Computed values

compound & space group & method & μ$_{0M}$ [T] & spin polarisation at the Fermi level [%] \\
\hline
VNi$_{2}$Zn & Fm-3m & DFT (r2SCAN) & 0.30 & -32 \\